DFT results

[r²SCAN on r²SCAN+rVV10 geometries] SH/H-terminated Ge(100)-(2×1) (one of each per dimer, all SH on the same side of the dimer row), In atom (in C2H6In; bonded to 2 C, and to 2 S of the surface) of the adsorbed product of the step S-H* + InMe3 → S-InMe2* + CH4, 0.78 nm⁻² coverage (remark: the product may have lower forms): ground-state partial charge on In from Bader analysis = 1.22 e, Bader charge of In with the core hole (hole charge included) = 1.53 e, adsorbate Bader electron gain in the core-hole state (overstates charge transfer) = 0.37
[r²SCAN] zinc-blende InP in F-43m, Ag on In's site, charge -2, atom: In with 4 P at 2.52 to 2.58 Å, 4.1 Å from the defect: ground-state q_Bader(In) = 0.81 e, defect-induced change in the Bader charge on indium = -0.01 e
[r²SCAN] Ni3Si in Pm-3m, In_i migration: q_Bader(In) at the transition state = 0.28 e, μ(In) at the transition state = 0 μ_B, defect relaxation volume in the saddle-point configuration = 33.0 Å^3, shortest In-Ni interatomic distance at the saddle point = 2.25 Å, shortest In-Si interatomic distance at the saddle point = 2.42 Å
[r²SCAN] MoSi2 in I4/mmm, In migration by the vacancy mechanism, on Si's site, paired with a vacancy of Si: q_Bader(In) at the transition state = 0.26 e, μ(In) at the transition state = 0 μ_B, defect relaxation volume in the saddle-point configuration = 8.7 Å^3, shortest In-Si interatomic distance at the saddle point = 2.64 Å, shortest In-Mo interatomic distance at the saddle point = 2.68 Å
[r²SCAN] CuAu-I ordered InGaAs2 in P-4m2, In on As's site, In and Ga in alternate (001) planes (the real alloy is mostly random), charge +2 (remark: the ground state's spin is unsure): Bader charge of one In atom 0.0 Å from the defect center = 0.14 e, Bader charge of one Ga atom 2.6 Å from the defect center = 0.44 e, Bader charge of one Ga atom 2.7 Å from the defect center = 0.46 e, 2-atom average of the In net atomic charge (Bader) at 3.0 Å from the defect center = 0.57 e, 2-atom average of the As net atomic charge (Bader) at 3.8 Å from the defect center = -0.67 e, 2-atom average of the As net atomic charge (Bader) at 3.9 Å from the defect center = -0.68 e